Sc6ZnIn (P4/mmm) by DFT (r2SCAN) -> imaginary part of the interband dielectric function at 3 eV 8.6, imaginary part of the interband dielectric function at 5 eV 5.9
AuNiCa2N (P4/mmm) by hybrid DFT (HSE06) -> calculated band gap Eg 0.0 eV
Ba6SbS2Cl3 (C2/m) by r²SCAN+rVV10 -> volume-specific absorption cross-section σ_abs/V of a small sphere in H₂O (400–700 nm) 8.4 μm²/μm³, volume-specific absorption cross-section σ_abs/V of a small sphere in H₂O (700–1350 nm) 26 μm²/μm³
Na2CaS3 (P-1) by DFT (r2SCAN) -> minimum S–S interatomic distance 2.14 Å, NN Na–S separation 2.73 Å, NN Ca–S separation 2.75 Å
PtPd3Ti2 (Cmmm) by DFT (r2SCAN) -> shear modulus G 81.7 GPa, Young's modulus (Y) 215 GPa, ν 0.32, crystal density 11.2 g/cm^3, inverse volume compressibility 194 GPa, universal anisotropic index 0.40
In9Ni2Sr (P6/mmm) by DFT (r2SCAN) (remark: metallic, and in good metals electrons carry most of the heat) -> B/G 3.80, compressional wave velocity 3.28 km/s, transverse sound velocity 1.45 km/s, Debye sound velocity vD 1.63 km/s, Debye temperature (ΘD) 169 K, minimum lattice thermal conductivity 0.42 W/m·K
FeRb4S4 (P42/nmc) by r²SCAN+rVV10 -> formation energy -1.1 eV/atom
OsCuBaO5 (C2/c) by r²SCAN+U -> calculated Eg (with SOC) 0.00 eV
AlNi2Y (R-3m) by DFT (r2SCAN) -> NN Ni–Al separation 2.42 Å, NN Y–Ni separation 2.73 Å
TiK2H2F8 (P21/c) by r²SCAN shifted to the HSE06 gap -> threshold energy for direct absorption of 1 per micrometer 7.29 eV, calculated absorption onset relative to the band gap 0.25 eV, threshold energy for direct absorption of 10 per micrometer 7.54 eV, absorption coefficient at 589 nm from direct transitions 0.00 per μm, ideal solar conversion efficiency of a 0.5 micron thick PV cell without phonon-assisted absorption 0.0 %
NaMnVO4 (Pnma) by r²SCAN+U -> separation of the two highest valence bands in the VBM spin channel 0.00 eV
CsH3 (Cmcm) by DFT (r2SCAN) -> energy offset between the first and second valence bands 0.00 eV